Simulation summary

DFT (r2SCAN) run on β-InSe(0001) slab [P63/mmc] finished: surface energy = 0.03 J/m²
DFT (r2SCAN) run on NiCo2Ti(101) slab [P4/mmm] finished: surface energy = 2.75 J/m²
DFT (r2SCAN) run on Hf5Y4N10(20-3) slab [Cm] finished: surface energy = 1.41 J/m²
DFT (r2SCAN) run on Co2FeB(021) slab [Pnma] finished: surface energy = 2.74 J/m²
DFT (r2SCAN) run on AlPt14Ge(100) slab [P4/mmm] finished: surface energy = 1.75 J/m²
DFT (r2SCAN) run on Cr2SbO6(101) slab [P42/mnm] finished: surface energy = 1.48 J/m²
DFT (r2SCAN) run on Pd5Ag4Al [Cmmm], (010) surface finished: surface energy = 1.08 J/m²
DFT (r2SCAN) run on Ba2PdPt [P-3m1], (20-21) surface finished: surface energy = 0.67 J/m²
DFT (r2SCAN) run on Ru2Ni8PrLa(010) slab [Pmmm] finished: surface energy = 1.93 J/m²
DFT (r2SCAN) run on Hf8N(10-10) slab [P-3m1] finished: surface energy = 2.13 J/m²
DFT (r2SCAN) run on AgCu4ZnO8 [Cm], (100) surface finished: surface energy = 0.70 J/m²
r2SCAN+rVV10 run on SnNi2I6(0001) slab [R3m] finished: surface energy = 0.12 J/m²
DFT (r2SCAN) run on Hf3NiPt2 [Cmcm], (111) surface, no spin finished: surface energy = 1.79 J/m²
DFT (r2SCAN) run on cubic Zr2C(100) slab [Fd-3m] finished: surface energy = 1.84 J/m²
DFT (r2SCAN) run on Ta7AuLa8O32(1-10) slab [P1] (remark: may be polar) finished: surface energy = 1.23 J/m²
DFT (r2SCAN) run on Sn2Ir(331) slab [Fm-3m] finished: surface energy = 0.97 J/m²